We ran r2SCAN on Pd3Bi2P (Cmc21) and found that its shear modulus G is 28 GPa and its Young modulus is 77 GPa. We ran r2SCAN on Ta5N6 (P63/mcm) and found that its shear modulus G is 178 GPa and its Young modulus is 449 GPa. We ran r2SCAN+rVV10 on SrZrSe3 (Pnma) and found that its shear modulus G is 30 GPa and its Young modulus is 75 GPa. When Gd3YO6 (R-3) is calculated with r2SCAN+rVV10, the shear modulus G is 58 GPa and the Young modulus is 155 GPa. We ran r2SCAN+rVV10 on Rh2AgZn3 (Cmmm) and found that its shear modulus G is 75 GPa and its Young modulus is 196 GPa. When BaMg2Ga2N4 (Cm) is calculated with r2SCAN, the shear modulus G is 82 GPa and the Young modulus is 203 GPa. We ran r2SCAN on Co2Sn13 (P-1) and found that its shear modulus G is 24 GPa and its Young modulus is 62 GPa. When HgAlI4 (P-1) is calculated with r2SCAN+rVV10, the shear modulus G is 7 GPa and the Young modulus is 17 GPa. We ran LDA on ZrMoN (P4/nmm) and found that its shear modulus G is 150 GPa and its Young modulus is 380 GPa. We ran r2SCAN+rVV10 on HfTi5N4 (C2/m) and found that its shear modulus G is 128 GPa and its Young modulus is 322 GPa. We ran r2SCAN on Sc3MgC4 (Immm) and found that its shear modulus G is 115 GPa and its Young modulus is 273 GPa. We ran r2SCAN on spinel MgSc2Se4 (Fd-3m) and found that its shear modulus G is 24 GPa and its Young modulus is 63 GPa. When padmaite (BiPdSe) is calculated with r2SCAN+rVV10, the shear modulus G is 32 GPa and the Young modulus is 87 GPa. When Zr3In2N (P4132) is calculated with r2SCAN, the shear modulus G is 76 GPa and the Young modulus is 193 GPa. We ran r2SCAN on Ti2Nb3Mo4 (I4/mmm) and found that its shear modulus G is 21 GPa and its Young modulus is 61 GPa. We ran r2SCAN on MnPd4 (I4/m) and found that its shear modulus G is 54 GPa and its Young modulus is 146 GPa. When Ba2MnTiO6 (R-3m) is calculated with r2SCAN, the shear modulus G is 79 GPa and the Young modulus is 201 GPa. When Hf4InC3 (P63/mmc) is calculated with r2SCAN, the shear modulus G is 132 GPa and the Young modulus is 316 GPa. We ran r2SCAN on Sr2RhZn (P21/m) and found that its shear modulus G is 18 GPa and its Young modulus is 46 GPa. When 3R-Nb2CS2 is calculated with r2SCAN+D4, the shear modulus G is 45 GPa and the Young modulus is 110 GPa. When Mg3Se2S (P-3m1) is calculated with r2SCAN+rVV10, the shear modulus G is 51 GPa and the Young modulus is 124 GPa. When BaLaCuS3 (Pnma) is calculated with r2SCAN+rVV10, the shear modulus G is 37 GPa and the Young modulus is 94 GPa. We ran r2SCAN+D4 on Ho3AlC3 (Pmma) and found that its shear modulus G is 59 GPa and its Young modulus is 146 GPa. When YFe4Ge2 (Pnnm) is calculated with r2SCAN, the shear modulus G is 66 GPa and the Young modulus is 166 GPa. We ran r2SCAN+U on Co2V2O7 (P21/c) and found that its shear modulus G is 51 GPa and its Young modulus is 132 GPa. We ran r2SCAN on CrGeTe3 (R-3) and found that its shear modulus G is 14 GPa and its Young modulus is 35 GPa. Experiment gives WN (phase not stated) a Young's modulus of 390 GPa (single crystal). We ran r2SCAN on hexagonal WN (P-6m2) and found that its shear modulus G is 175 GPa and its Young modulus is 459 GPa. We ran r2SCAN+rVV10 on 2H-MoSe2 (P63/mmc) and found that its shear modulus G is 35 GPa and its Young modulus is 85 GPa. When BaNiSi2 (Pmmn) is calculated with r2SCAN, the shear modulus G is 30 GPa and the Young modulus is 79 GPa. When Ag7CuCr8Hf8S32 (Fmm2) is calculated with r2SCAN, the shear modulus G is 29 GPa and the Young modulus is 79 GPa. We ran r2SCAN on Cu2FeSiSe4 (I-42m) and found that its shear modulus G is 29 GPa and its Young modulus is 76 GPa. We ran r2SCAN+rVV10 on C2ONSF (Pca21) and found that its shear modulus G is 5 GPa and its Young modulus is 14 GPa.